{"formula": "bare tungsten(110)", "case": "tetrakis(dimethylamido)hafnium adsorbed on a full inhibitor layer of butanoic acid (bound by nPrCOOH → C4H7O* + O* + ½ H2; 4.0 per nm²), less one molecule per cell,, 1.48 nm² surface unit cell, gas-phase pressure of 10 Pa", "xc": "transition-state theory on optB88-vdW//r²SCAN+rVV10", "remark": "not checked against measurements; with estimated vibrations", "log10 of the equilibrium fractional coverage of the molecular (non-dissociated) precursor state at 250 °C, ignoring its reactions": -1.5}